| crystal | space group | case | functional | remark | result |
|---|---|---|---|---|---|
| the reaction AlI* → Al* + I* on Al/Rh-terminated RhAl(110) precovered with 8.9 O per nm² | - | 1.01 nm² cell | harmonic transition-state theory on RPBE//rev-vdW-DF2 | the surface itself rearranges; may include a further rebuilding of the surface; any barrier to entering the layer is left out | log10 of the unblocked reaction probability per gas-surface encounter at 300 °C (no blocking by the layer) 0.0 |
| Ru(0001), with a full layer of H in fcc hollows | - | C atom (in a molecule with no bond to the surface; bonded to 3 H and C; one of 2 alike) of intact adsorbed Ru(EtCp)2, coverage 0.99 per nm² | PBEsol ΔSCF on r²SCAN+rVV10 geometries | not checked against measurements | core-level C 1s binding-energy shift (relative to C bonded to 3 H and C in gaseous Ru(EtCp)2, after adding the adsorbate-free surface's work function) -1.08 eV |
| cubic TaN(100) + 20.8 H/nm² (adsorbed on the bare surface) | - | removal of one surface atom as NH3(g), 0.77 nm² slab cell | RPBE//r²SCAN+rVV10 | not checked against measurements; a rebuilt layer, which a real surface needn't reach; an upper bound; r2SCAN+rVV10's magnetism here may be an artefact; the slab may be too thin; the starting surface has a lower form | ΔE$_{rem}$ (minimum over sites found, any ligands supplied by the surface) 3.57 eV |
| zincblende GeSi | F$\bar{4}$3m, #216 | Fe$_{Si}$ defect, ordered model, q = -2, spin moment 4 μ$_B$ | PBEsol (partly with r²SCAN force constants) + T-matrix | not checked against measurements; leaves out scattering by the defect's spin or reorientation; the real, disordered material conducts heat much less well; sensitive to a small gap between the defect's levels | lowest resonance frequency in phonon scattering from the phase shifts, including broad resonances 1.7 THz |
| reaction HCl* → Cl* + H* on Ru/Si-terminated CsCl-type RuSi(110) precovered with 8.2 Cl per nm² | - | slab cell with a surface area of 0.97 nm² | rev-vdW-DF2 | this method missed its lab check on clean surfaces' barriers; the surface itself rearranges; the layer rearranges into a higher form than its reference, and a lower one may exist; the layer rearranges into a lower form than its reference; the layer has a lower arrangement that the search missed; the search may have missed a lower arrangement of the layer | reverse reaction barrier with respect to separately adsorbed products 0.34 eV |
| N_O + H near the interface of amorphous Al$_2$O$_3$ on amorphous InGaZnO$_4$ | - | in the amorphous InGaZnO$_4$, 0.6 Å away from interface 2 | HSE06 hybrid DFT | one site in one model; the passivant doesn't stay bonded at the defect | net spin moment, q = +5 1 μB; maximum on-site spin moment from Hirshfeld partitioning, on N, charge state +5 0.59 μB |
| saturated AlN(10$\bar{1}$0) with one Al–NH$_2$ bond per topmost Al and one N–H bond per topmost N | - | band of the Al-N stretch of NH bonded to Al and Hf (one mode per cell) at the reacting site after the step N-H* + Hf(NMe2)4 → N-Hf(NMe2)3* + HNMe2, 0.9 nm² per periodic cell | r²SCAN+rVV10 | noisy force constants; the product may have lower forms | harmonic vibrational wavenumber ν̃ 818 cm⁻¹ |
| amorphous In-Ga-Zn oxide (In:Ga:Zn = 2:1:1) | - | O atom (bonded to 3 In and 1 Ga; 3.24 Å from the defect) at an O vacancy holding one H (charge +1; as H on metal; the missing O was bonded to 3 In and 1 Zn; nearest metals In at 2.0 Å, Zn at 2.0 Å, In at 2.3 Å, In at 2.4 Å and Ga at 3.2 Å) | LAK on r²SCAN geometries | such values missed their lab check; a learned potential made the glass | electric quadrupole coupling constant C_Q of the O-17 nucleus -1.73 MHz |